At the LAK on r2SCAN geometries level, an O atom (bonded to 1 In, 1 Ga and 2 Zn; 2.76 Å from the defect) at an O vacancy holding two H (charge +2; as one H on metal and a hydroxyl; the missing O was bonded to 1 Ga and 3 Zn; nearest metals Ga at 1.6 Å, Zn at 2.1 Å, Zn at 2.1 Å, Zn at 2.6 Å and In at 3.4 Å) in In-Ga-Zn oxide (amorphous, 1:3:6 metal atomic ratio) (remark: such values missed their lab check; a learned potential made the glass) shows a C_Q (e²qQ/h) of ¹⁷O of -3.12 MHz.
According to transition-state theory with Eckart tunneling on PW6B95-D3(BJ)//ωB97X-D3(BJ), the gas-phase formation of MoO2(CH3)2 and Al(CH3)2Cl from MoO2(CH3)Cl and Al(CH3)3 via ligand exchange (remark: not checked against measurements; part of the path wasn't followed, so the barrier may be higher; overstated, as the saddle lies below the reactants) has a log10 rate constant (cm3 molecule-1 s-1, 100 °C, high-P limit) of -9.7, a log10 rate constant (cm3 molecule-1 s-1, 200 °C, high-P limit) of -10.5, a log10 rate constant (cm3 molecule-1 s-1, 300 °C, high-P limit) of -11.3 and a log10 rate constant (cm3 molecule-1 s-1, 400 °C, high-P limit) of -11.8.